DFT results

When CdI2-type VI2 is calculated with rev-vdW-DF2 (remark: not checked against measurements; open d shells are described poorly without a U), the harmonic-phonon reaction free energy for formation from solid V and I2 gas (200 °C, 1 bar) is -0.445 eV per atom, the harmonic-phonon reaction free energy for formation from solid V and I2 gas (300 °C, 1 bar) is -0.391 eV per atom and the harmonic-phonon reaction free energy for formation from solid V and I2 gas (400 °C, 1 bar) is -0.337 eV per atom.
When β-TiCl3 is calculated with rev-vdW-DF2 (remark: not checked against measurements; has imaginary modes; open d shells are described poorly without a U), the harmonic-phonon reaction free energy for formation from solid Ti and Cl2 gas (200 °C, 1 bar) is -1.504 eV per atom, the harmonic-phonon reaction free energy for formation from solid Ti and Cl2 gas (300 °C, 1 bar) is -1.447 eV per atom and the harmonic-phonon reaction free energy for formation from solid Ti and Cl2 gas (400 °C, 1 bar) is -1.390 eV per atom.
When rhombohedral Ni3C is calculated with optB88-vdW//rev-vdW-DF2 (remark: not checked against measurements), the ΔGf(200 °C), harmonic approximation is 0.033 eV per atom, the ΔGf(300 °C), harmonic approximation is 0.030 eV per atom and the ΔGf(400 °C), harmonic approximation is 0.027 eV per atom.
We ran RPBE//rev-vdW-DF2 on V5P3 (P63/mcm) (remark: not checked against measurements) and found that its formation free energy at 200 °C with harmonic phonons, referenced to solid V and black phosphorus is -0.748 eV per atom, its formation free energy at 300 °C with harmonic phonons, referenced to solid V and black phosphorus is -0.741 eV per atom and its formation free energy at 400 °C with harmonic phonons, referenced to solid V and black phosphorus is -0.734 eV per atom.
When rock-salt TiC (Fm-3m) is calculated with r²SCAN+rVV10//rev-vdW-DF2 (remark: not checked against measurements), the ΔGf(200 °C), harmonic approximation is -1.018 eV per atom, the ΔGf(300 °C), harmonic approximation is -1.013 eV per atom and the ΔGf(400 °C), harmonic approximation is -1.009 eV per atom.
When TiCl2 (R3m) is calculated with r²SCAN+rVV10//rev-vdW-DF2 (remark: not checked against measurements), the harmonic-phonon reaction free energy for formation from solid Ti and Cl2 gas (200 °C, 1 bar) is -1.565 eV per atom, the harmonic-phonon reaction free energy for formation from solid Ti and Cl2 gas (300 °C, 1 bar) is -1.505 eV per atom and the harmonic-phonon reaction free energy for formation from solid Ti and Cl2 gas (400 °C, 1 bar) is -1.445 eV per atom.
When α-WCl6 is calculated with r²SCAN+rVV10//rev-vdW-DF2 (remark: not checked against measurements; has imaginary modes), the harmonic-phonon reaction free energy for formation from solid W and Cl2 gas (200 °C, 1 bar) is -0.788 eV per atom, the harmonic-phonon reaction free energy for formation from solid W and Cl2 gas (300 °C, 1 bar) is -0.724 eV per atom and the harmonic-phonon reaction free energy for formation from solid W and Cl2 gas (400 °C, 1 bar) is -0.662 eV per atom.
We ran RPBE//rev-vdW-DF2 on Ta5B6 (Cmmm) (remark: not checked against measurements) and found that its ΔGf(200 °C), harmonic approximation is -0.774 eV per atom, its ΔGf(300 °C), harmonic approximation is -0.770 eV per atom and its ΔGf(400 °C), harmonic approximation is -0.767 eV per atom.
When Ti2P (P-62m) is calculated with r²SCAN+rVV10//rev-vdW-DF2 (remark: not checked against measurements), the formation free energy at 200 °C with harmonic phonons, referenced to solid Ti and black phosphorus is -1.165 eV per atom, the formation free energy at 300 °C with harmonic phonons, referenced to solid Ti and black phosphorus is -1.160 eV per atom and the formation free energy at 400 °C with harmonic phonons, referenced to solid Ti and black phosphorus is -1.155 eV per atom.
We ran r²SCAN+rVV10//rev-vdW-DF2 on Nb5B6 (Cmmm) (remark: not checked against measurements) and found that its ΔGf(200 °C), harmonic approximation is -0.846 eV per atom, its ΔGf(300 °C), harmonic approximation is -0.842 eV per atom and its ΔGf(400 °C), harmonic approximation is -0.838 eV per atom.
When CsCl-type RhAl is calculated with rev-vdW-DF2 (remark: not checked against measurements), the ΔGf(200 °C), harmonic approximation is -1.048 eV per atom, the ΔGf(300 °C), harmonic approximation is -1.043 eV per atom and the ΔGf(400 °C), harmonic approximation is -1.039 eV per atom.
We ran optB88-vdW//rev-vdW-DF2 on Pt2Si (I4/mmm) (remark: not checked against measurements) and found that its ΔGf(200 °C), harmonic approximation is -0.636 eV per atom, its ΔGf(300 °C), harmonic approximation is -0.636 eV per atom and its ΔGf(400 °C), harmonic approximation is -0.635 eV per atom.